Compound	Symmetry	Method	Remark	Result
LiBaErS3	Cmcm	r²SCAN	-	average electron effective mass 0.48 m₀
orthorhombic Cs2PtPo2	Immm	r2SCAN shifted to the HSE06 gap with spin–orbit coupling	-	long-wavelength index of refraction 2.76; ε∞ 7.64; index of refraction at 589 nm 3.27; Δn (long-wavelength limit) 0.923; 589 nm birefringence 1.698; photon energy hν at the 1 per micron onset of direct absorption 1.66 eV
Sc2IrGe	P21/m	r²SCAN	-	volume-normalised absorption cross-section of a small spherical particle in water over 400–700 nm 14 μm²/μm³; volume-normalised absorption cross-section of a small spherical particle in water over 700–1350 nm 4.8 μm²/μm³
orthorhombic TlCrO4	Pnma	r²SCAN	-	b-axis electron effective mass 1.4 m₀; me*[100] 13 m₀; conduction-band effective mass along c 23 m₀
C10H10ClN3O2S	P-1	r2SCAN+rVV10	-	shortest C–H distance 1.08 Å; shortest O–N distance 1.23 Å; shortest C–N distance 1.32 Å; shortest C–S distance 1.73 Å; shortest C–Cl distance 1.81 Å
triclinic Ca2B8O13(OH)2	P-1	r²SCAN	-	electron m* at 11° relative to the c axis 0.59 m₀; effective electron mass at 10° to the b* axis 0.66 m₀; electron effective mass along a direction 10° from [100] 0.74 m₀
Ca5PdZn4	P4/mmm	r²SCAN	metallic, and in good metals electrons carry most of the heat	bulk modulus divided by modulus of rigidity 1.77; longitudinal sound velocity 4.25 km s⁻¹; transverse acoustic velocity 2.41 km s⁻¹; average sound speed v_avg 2.68 km s⁻¹; Debye characteristic temperature 278 K; glass limit of κ_lat 0.61 W m⁻¹ K⁻¹
orthorhombic Pb2Cu3O2(NO3)2(SeO3)2	Cmc21	r2SCAN+rVV10	-	band-gap shift per unit pressure -3.4 meV/GPa; calculated bandgap volume deformation potential αV 0.15 eV; calculated volume deformation potential of the minimum direct band gap -0.09 eV; logarithmic volume derivative of the magnetic moment 0.02; inverse volume compressibility 44.7 GPa